Calculations on the (100) face of Ti₂Pt (space group I4/mmm, #139) (6.3 Å thick) with DFT-HSE06 yield an electronic density of states near the Fermi level (within about 0.2 eV) of 0.579 states/eV per atom.
With DFT-PBEsol, we obtain for Ba₂Cu₂O₃ (space group C2/m, #12) a softest optical mode frequency at q = 0 (negative if unstable) of 51.64 1/cm.
Calculations on the point defect Y_Ir in iridium(IV) oxide (IrO₂) (space group P4₂/mnm, #136) (on 1 of 8 sublattice sites) with DFT-PBEsol yield a ΔE_sub of -5.44 eV.
Calculations on the (100) face of AgCd₂AlS₄ (space group I-42m, #121) (11.5 Å thick) with HSE03 yield a conduction band minimum below the vacuum level of 4.80 eV.
With DFT-r2SCAN, we obtain for a neutral H interstitial in WTi2C2Si (space group P3m1) (48-atom cell, from the pure elements) a formation energy E_f of 0.58 eV.
Calculations on a film, in (010) orientation, of Ti₂Al (thickness ≈ 9 Å, In substituted for the outermost Al) with DFT-PBEsol yield a mean nearest-neighbor separation of 2.739 Å, a z_max − z_min of the atomic positions of 7.448 Å and a distance from a substituted site to the nearest host atom in the film of 2.869 Å.
With DFT-r2SCAN, we obtain for the (11-20) face of La₄N₂O (space group R-3m, #166) (5.4 Å thick) a mean nearest-neighbor separation of 2.258 Å, a z_max − z_min of the slab's atomic positions of 5.452 Å and a shortest nearest-neighbor distance of 2.078 Å.
With DFT-PBEsol, we obtain for Cs₂IrClBr₅ (space group I4mm, #107) a net spin moment of 0.11 μ_B/atom.
Calculations on Ca₃PdCu (space group P2₁/m, #11) with PET-MAD-S 1.6 (machine-learned potential) (remark: without LO-TO splitting) yield a highest optical phonon frequency at Γ of 220 1/cm.
Calculations on Bi substituting for Ti in K2TiNbO6 (space group P4mm) (1 in 4) with DFT-PBEsol (remark: doubtful) yield a ΔE_sub of 5.80 eV.
With r2SCAN+SOC, we obtain for the (100) face of Pd₂InSb (space group P2₁/c, #14) (7.9 Å thick) (remark: doubtful: it includes the strain energy of another functional's geometry) a surface energy per unit area of 1.15 J/m².
With DFT-PBEsol, we obtain for the (110) face of Ba₅AgZn₄ (space group P4/mmm, #123) (5.7 Å thick) an electronic density of states near the Fermi level (within about 0.2 eV) of 1.143 states/eV per atom.